Relaxed structures from a DFT study of interstitial C near the interface of SiO2 on 4H-SiC(11-20)

They can include metastable forms and reference structures, such as a clean host or a free molecule. Learned potentials proposed many of the starting structures, and made any amorphous part.

A periodic cell (C81H4O57Si106, charge +1, net moment 1 μB), relaxed in r2SCAN:
248
Lattice="10.6618 0 0 0 10.0772 0 0.455 0.5969 26.1351" pbc="T T T"
Si 6.303 7.671 0.262
C 8.129 2.12 0.49
C 6.426 9.566 0.536
Si 2.843 0.18 0.606
C 2.852 2.096 0.572
C 4.581 7.094 0.623
Si 8.156 0.227 0.665
Si 1.045 2.659 0.744
Si 6.341 2.697 0.734
Si 4.575 5.193 0.696
C 10.183 7.234 0.673
C 1.133 9.536 0.734
C 0.926 4.549 0.754
C 6.332 4.579 0.765
Si 9.91 5.375 0.75
Si 1.268 7.687 0.854
C 7.604 7.407 1.541
Si 5.46 0.138 2.141
Si 9.037 2.723 2.121
Si 9.284 7.913 2.123
Si 0.187 0.225 2.209
C 5.482 2.026 2.246
C 0.151 2.093 2.245
Si 3.714 2.674 2.178
C 3.692 4.565 2.227
C 9.001 4.627 2.243
Si 3.762 7.724 2.249
C 3.695 9.62 2.191
C 9.071 9.742 2.202
Si 7.172 5.025 2.334
Si 1.912 5.174 2.273
C 2.022 7.045 2.358
C 6.981 6.858 2.565
C 2.807 2.068 3.734
C 8.141 2.081 3.711
C 9.899 7.141 3.735
C 6.375 9.596 3.721
Si 2.819 0.174 3.752
Si 8.152 0.191 3.757
Si 6.344 2.627 3.807
Si 1.024 2.698 3.793
C 1.01 4.581 3.804
Si 4.557 5.181 3.802
Si 9.895 5.225 3.784
C 4.569 7.09 3.822
Si 1.054 7.731 3.813
C 1.043 9.621 3.755
C 6.313 4.495 3.863
Si 6.291 7.744 3.995
Si 0.142 0.174 5.311
Si 5.46 0.159 5.311
C 5.456 2.035 5.333
C 0.134 2.065 5.317
Si 3.68 2.677 5.306
Si 9.021 2.694 5.292
C 3.671 4.567 5.329
C 9.016 4.588 5.319
Si 1.897 5.203 5.346
Si 3.662 7.725 5.35
Si 9.022 7.74 5.318
C 3.686 9.609 5.301
C 9.02 9.625 5.297
Si 7.234 5.183 5.367
C 1.896 7.1 5.353
C 7.254 7.086 5.408
C 2.79 2.06 6.841
C 8.127 2.067 6.834
C 6.352 9.608 6.848
Si 2.794 0.169 6.854
Si 8.129 0.172 6.85
Si 1.014 2.686 6.872
Si 6.345 2.676 6.875
C 1.014 4.575 6.875
C 6.342 4.564 6.885
Si 4.567 5.199 6.874
Si 9.903 5.21 6.869
C 4.572 7.097 6.864
C 9.905 7.107 6.851
Si 1.015 7.73 6.885
Si 6.349 7.722 6.919
C 1.017 9.617 6.853
C 5.454 2.059 8.406
C 10.784 2.065 8.409
Si 3.675 2.683 8.393
Si 9.01 2.689 8.396
C 3.681 4.571 8.403
C 9.015 4.578 8.396
Si 1.906 5.205 8.418
Si 7.238 5.202 8.422
C 1.908 7.102 8.407
C 7.245 7.096 8.423
Si 3.683 7.723 8.403
Si 9.018 7.728 8.403
C 3.679 9.611 8.388
C 9.01 9.617 8.386
Si 5.454 10.244 8.4
Si 10.787 10.25 8.403
C 2.782 2.057 9.915
C 8.115 2.065 9.93
Si 4.576 5.202 9.946
Si 9.91 5.208 9.937
C 4.583 7.096 9.918
C 9.915 7.103 9.929
Si 1.024 7.729 9.949
C 1.007 9.621 9.941
C 6.34 9.615 9.933
Si 2.785 10.242 9.935
Si 8.118 10.246 9.933
Si 1.008 2.689 9.965
Si 6.338 2.684 9.958
C 1.022 4.576 9.952
C 6.352 4.572 9.951
Si 6.358 7.726 9.951
C 5.438 2.066 11.496
C 10.768 2.08 11.521
Si 3.662 2.679 11.453
Si 8.998 2.691 11.476
C 3.688 4.561 11.475
C 9.027 4.579 11.466
Si 1.922 5.209 11.494
Si 7.25 5.206 11.486
C 1.921 7.103 11.472
C 7.274 7.103 11.465
Si 3.696 7.712 11.451
Si 9.044 7.735 11.476
C 3.671 9.602 11.469
C 9.001 9.622 11.465
Si 5.436 10.252 11.476
Si 10.776 10.258 11.491
C 2.729 2.035 12.93
C 4.643 7.036 12.917
C 8.078 2.048 13.004
C 6.371 4.571 13.036
Si 4.59 5.159 13.023
Si 9.944 5.232 12.987
C 9.947 7.115 13.016
Si 1.066 7.744 13.028
Si 6.377 7.74 12.975
C 0.992 9.62 13.024
C 6.299 9.631 13.004
Si 2.758 10.233 13.008
Si 8.077 10.228 13.004
Si 1.012 2.725 13.079
Si 6.325 2.689 13.057
C 1.074 4.622 13.063
Si 3.852 7.681 14.418
Si 3.56 2.594 14.458
Si 8.967 2.733 14.455
C 9.03 4.612 14.493
Si 7.281 5.302 14.516
C 2.069 7.206 14.543
C 7.257 7.161 14.515
Si 9.015 7.704 14.545
C 3.715 9.523 14.497
C 8.981 9.559 14.482
Si 10.69 10.218 14.532
C 5.349 2.041 14.583
C 10.712 2.037 14.6
C 3.716 4.499 14.602
Si 1.985 5.327 14.617
Si 5.441 10.224 14.6
H 8.488 9.937 15.387
H 2.858 2.08 15.649
O 0.954 5.054 15.843
O 4.756 7.263 15.752
O 3.052 9.477 15.822
O 5.459 2.697 15.896
O 6.428 5.009 15.878
Si 10.009 5.315 15.933
O 9.698 6.926 15.867
O 0.553 9.463 15.883
O 6.194 9.468 15.852
O 8.436 2.341 15.973
O 0.326 2.434 16.007
Si 4.978 4.29 16.002
Si 6.293 7.821 15.985
Si 1.777 8.403 15.972
Si 9.669 2.807 16.953
O 9.588 4.426 17.235
O 4.335 4.631 17.431
O 6.959 7.491 17.43
O 1.667 7.585 17.35
O 9.663 2.06 18.349
Si 1.773 7.808 18.942
Si 7.203 8.152 18.9
O 8.654 8.893 18.948
Si 4.561 4.283 18.982
O 5.902 9.099 19.13
O 3.362 8.032 19.179
O 4.028 2.808 19.28
O 6.136 4.327 19.326
O 0.691 8.963 19.322
O 3.707 10.428 19.617
Si 4.444 9.035 19.823
Si 9.313 2.115 19.92
O 3.766 5.311 19.916
O 1.434 6.513 19.864
Si 9.89 9.233 19.965
O 7.232 7.11 20.129
Si 3.31 1.749 20.231
O 1.723 2.021 20.239
O 7.758 2.433 20.177
O 9.712 0.67 20.476
Si 6.883 3.707 20.62
O 10.167 3.221 20.729
Si 2.49 5.718 20.81
Si 0.994 3.002 21.293
O 7.775 4.863 21.287
O 9.812 8.404 21.343
O 1.746 4.425 21.418
O 4.642 8.651 21.382
Si 7.237 6.354 21.553
O 5.796 3.311 21.734
O 3.732 1.789 21.794
O 3.075 6.611 22.038
O 5.733 6.38 22.17
Si 4.471 7.376 22.355
Si 5.024 2.235 22.629
O 8.227 6.969 22.674
O 1.007 2.313 22.777
Si 9.069 8.337 22.758
O 5.978 0.969 22.892
O 8.044 9.548 23.086
Si 7.26 0.672 23.816
O 8.195 1.996 23.887
O 4.473 7.937 23.876
O 10.207 8.29 23.923
O 4.575 2.879 24.035
Si 0.89 3.148 24.147
O 10.087 3.835 24.078
O 2.261 4.023 24.326
O 7.607 4.506 24.396
Si 8.694 3.29 24.716
Si 3.672 3.665 25.098
O 7.238 7.33 25.118
Si 3.992 8.376 25.329
O 6.504 10.489 25.279
Si 7.731 5.775 25.412
Si 10.393 8.991 25.352
O 4.335 5.103 25.508
O 1.024 10.001 25.503
O 3.922 10.012 25.471
O 9.181 10.058 25.52
O 0.786 2.462 25.622
H 6.025 2.827 25.719
O 9.332 5.776 25.653
O 2.523 7.755 25.654
H 1.903 5.553 26.019

A periodic cell (C81H4O57Si106, charge +2), relaxed in r2SCAN:
248
Lattice="10.6618 0 0 0 10.0772 0 0.455 0.5969 26.1351" pbc="T T T"
C 8.022 2.158 0.266
Si 2.855 0.147 0.633
C 2.843 2.054 0.563
Si 1.027 2.594 0.701
Si 6.29 2.761 0.703
Si 4.566 5.176 0.717
C 4.573 7.086 0.685
C 10.062 7.199 0.729
Si 6.363 7.537 0.74
C 1.112 9.474 0.745
C 0.945 4.495 0.758
C 6.334 4.614 0.786
Si 9.934 5.297 0.762
Si 1.204 7.631 0.888
C 6.727 9.452 1.124
C 7.919 9.536 1.698
Si 8.997 2.638 2.052
Si 0.195 0.139 2.215
C 0.104 1.996 2.206
C 5.486 2.029 2.248
Si 3.694 2.644 2.18
C 3.691 4.527 2.236
C 9.026 4.541 2.244
C 3.717 9.59 2.222
Si 1.914 5.121 2.286
Si 7.243 5.139 2.323
C 7.28 7.011 2.286
Si 9.08 7.524 2.275
Si 3.732 7.682 2.284
C 9.037 9.544 2.349
Si 5.452 0.169 2.377
C 1.993 6.996 2.378
C 2.792 2.022 3.733
C 8.133 2.028 3.7
Si 2.808 0.135 3.786
Si 1.004 2.632 3.787
Si 6.343 2.649 3.808
C 1.02 4.509 3.809
C 6.348 4.523 3.828
Si 9.912 5.117 3.82
Si 4.572 5.157 3.802
C 9.934 7.033 3.823
C 4.613 7.059 3.802
Si 1.054 7.666 3.844
Si 6.374 7.671 3.847
C 1.024 9.563 3.765
C 6.332 9.576 3.884
Si 8.056 0.185 3.97
Si 0.145 0.13 5.343
C 0.13 2.015 5.321
C 5.456 2.021 5.335
Si 3.675 2.649 5.317
Si 9.024 2.652 5.312
C 3.684 4.536 5.327
C 9.016 4.529 5.34
C 3.669 9.573 5.33
Si 5.434 0.131 5.407
Si 1.909 5.157 5.358
Si 7.24 5.157 5.369
C 1.919 7.056 5.364
C 7.257 7.053 5.356
Si 3.695 7.682 5.35
Si 9.024 7.667 5.368
C 9.029 9.564 5.359
C 2.791 2.026 6.848
C 8.123 2.024 6.843
Si 1.016 2.649 6.887
Si 6.343 2.652 6.89
C 1.021 4.535 6.881
C 6.35 4.537 6.886
Si 4.574 5.168 6.884
Si 9.911 5.165 6.892
C 4.582 7.064 6.868
C 9.915 7.061 6.882
Si 1.028 7.686 6.902
Si 6.355 7.686 6.902
C 1.015 9.576 6.873
C 6.347 9.575 6.903
Si 2.787 10.21 6.884
Si 8.119 10.212 6.916
C 5.455 2.03 8.418
C 10.785 2.031 8.418
Si 3.677 2.654 8.408
Si 9.011 2.657 8.414
C 3.686 4.541 8.408
C 9.018 4.542 8.409
Si 1.913 5.173 8.433
Si 7.243 5.173 8.433
C 1.916 7.069 8.42
C 7.249 7.067 8.415
Si 3.69 7.692 8.415
Si 9.022 7.691 8.431
C 3.678 9.581 8.407
C 9.014 9.58 8.42
Si 5.453 10.214 8.443
Si 10.787 10.216 8.43
C 2.782 2.03 9.926
C 8.115 2.036 9.941
C 4.587 7.069 9.926
C 9.92 7.073 9.948
Si 1.01 2.661 9.981
Si 6.339 2.66 9.974
C 1.025 4.547 9.961
C 6.356 4.547 9.958
Si 4.58 5.176 9.958
Si 9.914 5.179 9.955
Si 1.028 7.701 9.966
Si 6.361 7.699 9.959
C 1.008 9.592 9.958
C 6.342 9.588 9.961
Si 2.785 10.215 9.957
Si 8.117 10.219 9.965
C 5.438 2.044 11.508
C 10.768 2.057 11.534
Si 3.662 2.658 11.468
Si 8.999 2.668 11.49
C 3.691 4.539 11.482
C 9.029 4.555 11.477
Si 1.925 5.186 11.508
Si 7.253 5.184 11.498
C 1.925 7.08 11.483
C 7.277 7.08 11.473
Si 3.699 7.69 11.463
Si 9.046 7.711 11.496
C 3.672 9.58 11.483
C 9.003 9.597 11.486
Si 5.436 10.23 11.5
Si 10.777 10.235 11.511
C 2.729 2.016 12.941
C 4.646 7.017 12.925
C 8.077 2.029 13.01
C 6.373 4.553 13.045
Si 4.592 5.141 13.031
Si 9.947 5.213 12.999
C 9.95 7.095 13.03
Si 1.068 7.725 13.041
Si 6.379 7.722 12.988
C 0.993 9.601 13.039
C 6.3 9.613 13.021
Si 2.758 10.215 13.022
Si 8.077 10.21 13.024
Si 1.012 2.707 13.097
Si 6.324 2.672 13.072
C 1.075 4.602 13.073
Si 3.854 7.665 14.425
Si 3.558 2.581 14.471
Si 8.963 2.719 14.458
C 9.033 4.597 14.5
Si 7.284 5.288 14.526
C 7.258 7.147 14.53
C 3.718 9.508 14.504
C 8.982 9.542 14.5
Si 10.69 10.202 14.549
C 5.346 2.031 14.598
C 10.706 2.019 14.619
C 3.715 4.485 14.604
Si 1.986 5.312 14.628
C 2.071 7.19 14.551
Si 9.017 7.688 14.561
Si 5.441 10.214 14.614
H 8.489 9.918 15.405
H 2.847 2.072 15.659
O 4.756 7.251 15.759
O 3.054 9.469 15.825
O 5.445 2.692 15.911
O 0.954 5.034 15.853
O 6.432 4.995 15.885
Si 10.01 5.3 15.944
O 9.7 6.911 15.881
O 0.554 9.445 15.897
O 6.193 9.462 15.864
O 8.409 2.333 15.966
O 0.3 2.414 16.031
Si 4.975 4.291 16.003
Si 6.288 7.816 15.997
Si 1.783 8.392 15.976
Si 9.63 2.797 16.958
O 9.575 4.415 17.243
O 4.326 4.677 17.418
O 1.696 7.575 17.355
O 6.933 7.516 17.459
O 9.558 2.056 18.356
Si 1.787 7.857 18.935
Si 7.186 8.229 18.9
O 8.651 8.946 18.925
Si 4.575 4.333 18.964
O 5.889 9.185 19.145
O 4.129 2.815 19.221
O 3.377 8.072 19.194
O 6.155 4.452 19.301
O 0.709 9.038 19.258
O 3.651 10.465 19.679
Si 4.436 9.094 19.85
Si 9.261 2.147 19.931
O 3.715 5.293 19.916
O 1.423 6.584 19.875
Si 9.909 9.273 19.916
O 1.719 2.167 20.132
Si 3.296 1.842 20.17
O 7.211 7.222 20.157
O 7.72 2.52 20.256
O 9.692 0.698 20.476
Si 6.885 3.855 20.615
O 10.135 3.264 20.7
Si 2.463 5.764 20.81
Si 0.97 3.071 21.242
O 7.804 4.992 21.293
O 9.898 8.37 21.265
O 1.677 4.507 21.444
O 4.632 8.703 21.415
Si 7.218 6.468 21.573
O 3.662 1.987 21.746
O 5.727 3.579 21.712
O 3.064 6.648 22.04
O 5.715 6.427 22.18
O 6.044 1.155 22.436
Si 4.451 7.414 22.368
Si 5.002 2.398 22.501
O 0.988 2.339 22.715
O 8.136 7.169 22.714
Si 9.127 8.437 22.663
O 8.248 9.797 22.768
Si 7.388 0.964 23.267
O 8.31 2.31 23.459
O 4.466 7.922 23.915
O 10.18 8.328 23.907
O 4.636 2.836 24.017
O 10.182 4.004 24.001
Si 0.922 3.187 24.078
O 2.324 3.996 24.295
O 7.593 4.725 24.301
Si 8.714 3.519 24.484
O 6.865 0.775 24.804
Si 3.717 3.625 25.08
Si 4.008 8.352 25.374
Si 10.337 8.976 25.362
O 0.765 2.47 25.542
O 4.346 5.077 25.524
Si 7.761 5.849 25.477
O 7.484 7.484 25.505
O 1.019 9.927 25.524
O 3.984 9.994 25.519
O 9.216 10.12 25.493
H 5.892 2.925 25.737
O 9.357 5.665 25.681
O 2.524 7.736 25.712
Si 8.026 1.031 25.887
H 1.933 5.486 26.022

A periodic cell (C81H4O57Si106, charge +2), relaxed in r2SCAN:
248
Lattice="10.6618 0 0 0 10.0772 0 0.455 0.5969 26.1351" pbc="T T T"
C 6.357 9.515 0.395
C 8.106 2.107 0.488
Si 2.721 0.154 0.554
C 2.81 2.063 0.554
C 4.525 7.058 0.625
Si 6.309 7.597 0.568
Si 8.085 0.212 0.654
Si 1.006 2.628 0.722
Si 6.334 2.715 0.707
C 0.921 4.521 0.743
Si 4.552 5.166 0.674
Si 9.909 5.34 0.741
C 10.03 7.208 0.713
C 1.032 9.496 0.71
C 6.321 4.576 0.758
Si 1.151 7.652 0.855
Si 5.273 0.19 1.752
Si 9.03 2.726 2.087
C 7.275 7.055 2.133
C 3.594 9.599 2.14
Si 0.116 0.166 2.193
C 0.118 2.047 2.235
C 5.449 2.009 2.203
Si 3.672 2.662 2.153
C 3.667 4.539 2.206
C 9.028 4.605 2.239
Si 7.25 5.161 2.241
Si 3.681 7.687 2.2
Si 9.045 7.752 2.207
C 8.966 9.651 2.219
Si 1.888 5.151 2.258
C 1.956 7.022 2.345
C 6.116 9.315 3.112
Si 2.8 0.18 3.734
C 2.793 2.064 3.726
C 8.148 2.116 3.712
C 4.562 7.071 3.747
Si 6.355 7.443 3.685
C 1.025 9.61 3.75
Si 8.359 0.284 3.814
Si 1.004 2.68 3.779
Si 6.335 2.655 3.76
C 1.007 4.56 3.8
C 6.337 4.56 3.78
Si 4.539 5.155 3.759
Si 9.903 5.208 3.788
C 9.903 7.114 3.764
Si 1.03 7.716 3.809
C 6.537 9.875 4.166
Si 0.181 0.175 5.334
C 0.133 2.064 5.322
C 5.449 2.106 5.337
Si 3.651 2.702 5.299
Si 9.027 2.717 5.318
C 3.673 4.581 5.311
C 9.015 4.594 5.323
Si 1.896 5.208 5.334
Si 7.237 5.189 5.334
C 1.914 7.107 5.336
C 7.237 7.122 5.281
Si 3.692 7.72 5.319
Si 9.035 7.727 5.311
C 3.695 9.62 5.295
C 9.063 9.623 5.344
Si 5.379 0.27 5.563
C 2.792 2.068 6.84
C 8.127 2.08 6.842
C 4.577 7.108 6.841
Si 2.789 0.176 6.876
Si 8.145 0.191 6.891
Si 1.014 2.698 6.879
Si 6.358 2.718 6.894
C 1.018 4.584 6.868
C 6.35 4.596 6.867
Si 4.568 5.212 6.864
Si 9.907 5.218 6.875
C 9.905 7.113 6.85
Si 1.027 7.727 6.879
Si 6.345 7.728 6.866
C 1.031 9.617 6.868
C 6.362 9.62 6.929
C 5.46 2.075 8.41
C 10.79 2.074 8.412
Si 3.678 2.697 8.4
Si 9.017 2.702 8.413
C 3.688 4.583 8.393
C 9.02 4.588 8.397
Si 1.911 5.214 8.419
Si 7.248 5.22 8.418
C 1.915 7.11 8.402
C 7.249 7.113 8.381
Si 3.689 7.731 8.398
Si 9.025 7.737 8.407
C 3.687 9.622 8.397
C 9.021 9.626 8.404
Si 10.796 10.259 8.423
Si 5.458 10.259 8.469
C 2.788 2.067 9.917
C 8.121 2.074 9.937
C 6.359 4.587 9.943
Si 4.582 5.212 9.947
Si 9.916 5.218 9.945
C 4.59 7.106 9.908
C 9.92 7.113 9.929
Si 6.364 7.733 9.941
C 1.014 9.629 9.949
Si 1.014 2.699 9.976
Si 6.347 2.7 9.971
C 1.028 4.585 9.95
Si 1.03 7.737 9.953
C 6.352 9.623 9.965
Si 2.788 10.252 9.952
Si 8.128 10.257 9.958
C 5.445 2.076 11.501
C 10.775 2.088 11.527
Si 3.668 2.689 11.462
Si 9.005 2.701 11.489
C 3.695 4.571 11.472
C 9.034 4.588 11.468
Si 1.929 5.218 11.499
Si 7.258 5.216 11.489
C 1.927 7.112 11.47
C 7.28 7.112 11.455
Si 3.702 7.721 11.453
Si 9.05 7.743 11.484
C 3.678 9.611 11.476
C 9.01 9.629 11.478
Si 5.441 10.261 11.503
Si 10.783 10.267 11.506
C 2.736 2.043 12.933
C 4.649 7.044 12.912
C 8.085 2.055 13.009
C 6.378 4.579 13.034
Si 4.597 5.167 13.027
Si 9.95 5.239 12.995
C 9.952 7.122 13.019
Si 6.383 7.747 12.978
Si 1.071 7.751 13.034
C 0.998 9.627 13.032
C 6.306 9.638 13.019
Si 2.763 10.241 13.02
Si 8.084 10.236 13.021
Si 1.019 2.734 13.092
Si 6.333 2.697 13.068
C 1.08 4.629 13.063
Si 3.855 7.686 14.418
Si 3.567 2.601 14.465
Si 8.973 2.739 14.463
C 9.037 4.617 14.496
Si 7.288 5.307 14.52
C 2.074 7.211 14.541
C 7.262 7.166 14.516
C 3.721 9.529 14.504
C 8.988 9.564 14.494
Si 10.697 10.224 14.545
C 5.356 2.047 14.592
C 10.718 2.042 14.613
C 3.723 4.505 14.603
Si 1.991 5.333 14.622
Si 9.02 7.708 14.555
Si 5.448 10.229 14.618
H 8.495 9.94 15.4
H 2.857 2.085 15.65
O 4.756 7.259 15.746
O 0.959 5.053 15.843
O 3.059 9.478 15.827
O 5.456 2.702 15.904
O 6.433 5.01 15.876
Si 10.014 5.314 15.944
O 9.703 6.926 15.872
O 0.561 9.464 15.89
O 6.197 9.465 15.865
O 8.432 2.345 15.973
O 0.322 2.432 16.022
Si 4.981 4.298 16.01
Si 6.29 7.816 15.993
Si 1.784 8.404 15.979
Si 9.659 2.802 16.967
O 9.591 4.423 17.242
O 1.673 7.572 17.344
O 4.336 4.636 17.437
O 6.936 7.469 17.439
O 9.625 2.044 18.357
Si 1.76 7.766 18.941
Si 7.175 8.127 18.913
O 8.633 8.849 18.949
Si 4.554 4.246 18.981
O 5.874 9.075 19.142
O 4.05 2.748 19.229
O 3.349 7.973 19.201
O 6.127 4.31 19.334
O 0.676 8.917 19.325
O 3.654 10.379 19.616
O 1.406 6.456 19.834
Si 4.416 9.001 19.835
Si 9.281 2.068 19.931
O 3.73 5.231 19.936
Si 9.871 9.178 19.963
Si 3.291 1.726 20.191
O 1.708 2.029 20.191
O 7.73 2.4 20.205
O 7.194 7.094 20.152
O 9.69 0.618 20.472
Si 6.868 3.69 20.631
O 10.135 3.169 20.745
Si 2.449 5.673 20.803
Si 0.973 2.966 21.278
O 7.755 4.85 21.305
O 9.79 8.318 21.329
O 1.691 4.401 21.438
O 4.612 8.625 21.399
Si 7.183 6.33 21.57
O 5.769 3.317 21.744
O 3.7 1.791 21.758
O 3.022 6.585 22.024
O 5.674 6.333 22.173
Si 4.418 7.339 22.352
Si 4.995 2.211 22.595
O 8.128 6.97 22.726
Si 9.034 8.303 22.738
O 5.952 0.939 22.814
O 1.008 2.254 22.757
O 8.075 9.574 22.999
Si 7.232 0.642 23.737
O 8.118 1.994 23.882
O 4.412 7.874 23.886
O 10.14 8.235 23.934
O 4.545 2.811 24.03
O 10.06 3.779 24.026
Si 0.865 3.102 24.113
O 2.23 3.99 24.312
O 7.584 4.522 24.391
Si 8.66 3.285 24.678
Si 3.643 3.628 25.067
O 6.493 10.352 25.162
Si 3.939 8.334 25.33
Si 7.755 5.772 25.432
O 7.416 7.389 25.397
Si 10.289 8.942 25.357
O 4.319 5.055 25.496
O 0.946 9.931 25.488
O 3.854 9.979 25.462
O 9.144 10.073 25.52
O 0.755 2.431 25.601
H 6.026 2.804 25.697
O 9.357 5.642 25.651
O 2.455 7.729 25.679
H 1.907 5.509 26.007

A periodic cell (C81H4O57Si106, charge +2), relaxed in r2SCAN:
248
Lattice="10.6618 0 0 0 10.0772 0 0.455 0.5969 26.1351" pbc="T T T"
C 6.413 9.562 0.381
C 8.136 2.149 0.475
Si 2.788 0.173 0.558
Si 8.143 0.251 0.605
C 2.838 2.089 0.551
C 4.56 7.092 0.629
Si 6.339 7.648 0.603
Si 1.034 2.657 0.715
Si 6.371 2.772 0.699
C 0.949 4.551 0.744
Si 4.58 5.201 0.677
Si 9.938 5.373 0.739
C 10.059 7.238 0.704
C 1.099 9.518 0.7
C 6.354 4.63 0.768
Si 1.188 7.676 0.854
Si 5.352 0.281 1.74
Si 9.052 2.765 2.074
C 3.691 9.636 2.148
C 9.065 9.672 2.138
Si 0.18 0.192 2.166
C 0.142 2.075 2.224
C 5.463 2.093 2.193
Si 3.68 2.699 2.151
C 3.688 4.572 2.208
C 9.042 4.648 2.236
C 7.265 7.144 2.207
Si 3.73 7.722 2.209
Si 9.072 7.779 2.201
Si 1.912 5.181 2.261
Si 7.262 5.223 2.266
C 1.993 7.053 2.349
C 6.541 9.897 3.093
Si 2.822 0.193 3.727
Si 8.37 0.303 3.676
C 2.809 2.078 3.72
C 8.161 2.131 3.689
C 1.046 9.625 3.735
Si 1.019 2.695 3.774
Si 6.352 2.674 3.764
C 1.024 4.575 3.797
C 6.353 4.574 3.796
Si 4.557 5.172 3.769
Si 9.919 5.223 3.788
C 4.58 7.088 3.768
C 9.92 7.13 3.762
Si 6.375 7.472 3.813
Si 1.048 7.731 3.807
C 6.158 9.363 4.173
Si 0.155 0.179 5.303
C 0.139 2.066 5.31
C 5.465 2.053 5.32
Si 3.671 2.693 5.296
Si 9.037 2.712 5.306
C 3.686 4.577 5.313
C 9.033 4.586 5.319
Si 1.905 5.207 5.337
C 1.912 7.104 5.341
Si 3.681 7.714 5.33
Si 9.039 7.727 5.309
C 3.642 9.611 5.314
C 8.993 9.633 5.267
Si 7.255 5.165 5.358
C 7.274 7.064 5.352
Si 5.339 0.211 5.571
C 2.793 2.068 6.836
C 8.13 2.077 6.831
C 4.581 7.103 6.847
C 9.908 7.117 6.849
Si 2.758 0.179 6.88
Si 8.128 0.191 6.861
Si 1.016 2.697 6.874
Si 6.355 2.695 6.885
C 1.023 4.583 6.868
C 6.351 4.573 6.875
Si 4.574 5.205 6.868
Si 9.912 5.217 6.873
Si 1.024 7.727 6.88
Si 6.354 7.712 6.893
C 0.997 9.617 6.852
C 6.356 9.61 6.935
C 5.457 2.067 8.409
C 10.788 2.072 8.407
Si 3.677 2.693 8.399
Si 9.016 2.698 8.405
C 3.688 4.58 8.395
C 9.022 4.585 8.394
Si 1.912 5.212 8.419
Si 7.248 5.208 8.424
C 1.914 7.109 8.402
C 7.249 7.101 8.402
Si 3.687 7.727 8.401
Si 9.023 7.734 8.405
C 3.674 9.619 8.393
C 9.008 9.624 8.382
Si 10.781 10.257 8.414
Si 5.451 10.254 8.469
C 2.785 2.064 9.915
C 8.119 2.071 9.93
C 1.027 4.583 9.949
C 6.358 4.581 9.947
Si 4.581 5.209 9.949
Si 9.915 5.215 9.943
C 4.587 7.103 9.912
C 9.918 7.111 9.927
C 1.006 9.627 9.941
Si 8.12 10.254 9.946
Si 1.012 2.697 9.971
Si 6.344 2.695 9.969
Si 1.027 7.735 9.951
Si 6.362 7.728 9.951
C 6.345 9.618 9.965
Si 2.781 10.249 9.95
C 5.442 2.072 11.5
C 10.772 2.086 11.523
Si 3.666 2.687 11.461
Si 9.003 2.698 11.484
C 3.694 4.568 11.473
C 9.033 4.585 11.466
Si 1.927 5.216 11.498
Si 7.256 5.212 11.491
C 1.925 7.11 11.469
C 7.278 7.108 11.461
Si 3.699 7.718 11.454
Si 9.047 7.74 11.482
C 3.673 9.609 11.474
C 9.005 9.627 11.468
Si 5.437 10.259 11.503
Si 10.778 10.265 11.501
C 2.734 2.041 12.932
C 4.647 7.042 12.914
C 8.083 2.054 13.005
C 6.376 4.577 13.035
Si 4.595 5.165 13.028
Si 9.949 5.238 12.993
C 9.95 7.12 13.017
Si 1.069 7.749 13.032
Si 6.381 7.745 12.982
C 0.994 9.626 13.027
C 6.303 9.636 13.018
Si 2.76 10.24 13.018
Si 8.08 10.234 13.014
Si 1.017 2.732 13.088
Si 6.33 2.695 13.067
C 1.078 4.627 13.062
Si 3.854 7.685 14.419
Si 3.564 2.6 14.465
Si 8.972 2.738 14.46
C 9.035 4.616 14.494
Si 7.287 5.306 14.52
C 2.071 7.21 14.541
C 7.26 7.165 14.519
C 3.718 9.528 14.503
C 8.985 9.563 14.488
Si 10.693 10.222 14.54
C 5.354 2.046 14.591
C 10.716 2.041 14.608
C 3.721 4.504 14.604
Si 1.99 5.332 14.621
Si 9.018 7.707 14.553
Si 5.445 10.228 14.617
H 8.491 9.94 15.392
H 2.855 2.083 15.65
O 4.755 7.26 15.748
O 0.957 5.052 15.843
O 3.056 9.478 15.825
O 5.454 2.701 15.903
O 6.433 5.008 15.877
Si 10.013 5.314 15.941
O 9.702 6.926 15.87
O 0.557 9.462 15.885
O 6.195 9.466 15.864
O 8.432 2.344 15.972
O 0.322 2.432 16.016
Si 4.981 4.297 16.01
Si 6.29 7.818 15.995
Si 1.781 8.404 15.976
Si 9.66 2.802 16.963
O 9.589 4.423 17.239
O 1.675 7.575 17.344
O 4.343 4.642 17.438
O 6.94 7.476 17.442
O 9.635 2.048 18.355
Si 1.772 7.786 18.939
Si 7.187 8.143 18.911
O 8.645 8.867 18.938
Si 4.57 4.269 18.985
O 5.887 9.093 19.139
O 4.078 2.769 19.243
O 3.361 7.999 19.189
O 6.143 4.345 19.339
O 0.688 8.941 19.314
O 3.672 10.4 19.626
O 1.42 6.485 19.845
Si 4.43 9.019 19.832
Si 9.294 2.083 19.929
O 3.74 5.256 19.932
Si 9.883 9.196 19.954
Si 3.312 1.747 20.199
O 1.729 2.049 20.191
O 7.745 2.428 20.202
O 7.214 7.119 20.158
O 9.698 0.632 20.472
Si 6.888 3.719 20.633
O 10.152 3.183 20.741
Si 2.463 5.696 20.807
Si 0.99 2.986 21.276
O 7.779 4.876 21.31
O 9.807 8.328 21.316
O 1.704 4.423 21.438
O 4.626 8.636 21.395
Si 7.205 6.356 21.576
O 5.79 3.342 21.746
O 3.717 1.818 21.767
O 3.041 6.6 22.032
O 5.694 6.349 22.173
Si 4.438 7.355 22.353
Si 5.018 2.235 22.597
O 8.141 7.007 22.736
Si 9.062 8.332 22.731
O 5.973 0.96 22.807
O 1.028 2.276 22.756
O 8.114 9.616 22.978
Si 7.258 0.669 23.725
O 8.119 2.04 23.88
O 4.444 7.891 23.887
O 10.177 8.263 23.919
O 4.576 2.838 24.034
O 10.083 3.808 24.012
Si 0.888 3.13 24.108
O 2.257 4.014 24.31
O 7.605 4.574 24.397
Si 8.679 3.33 24.666
Si 3.671 3.657 25.067
O 6.53 10.349 25.146
Si 3.978 8.36 25.331
Si 10.335 8.978 25.34
Si 7.791 5.822 25.443
O 7.478 7.445 25.442
O 4.348 5.083 25.501
O 1.002 9.956 25.481
O 3.906 10.005 25.454
O 9.199 10.127 25.461
O 0.775 2.462 25.597
O 9.393 5.667 25.645
H 6.053 2.855 25.699
O 2.493 7.751 25.68
H 1.932 5.543 26.008
